DFT results

r2SCAN on r2SCAN+rVV10 geometries gives a surface Mo atom (bonded to 10 Mo, and to O and C of the adsorbate; 0.1 Å above the adsorbate-free surface's top heavy atom; one of 3 alike) beside reacted tricarbonyl(2,3-dimethylbutadiene)ruthenium (split into C8H10O2Ru (on Mo) and CO (on Mo)) on adsorbate-free Mo(110) (coverage 0.89 per nm²) (remark: other products may be lower) a Bader effective charge of molybdenum in the ground state of 0.31 e, a QTAIM charge of Mo in the presence of the core hole, including the hole's charge of -0.13 e and a max–min spread in initial-state Mo 3d5/2 chemical shifts among like atoms of 0.34 eV.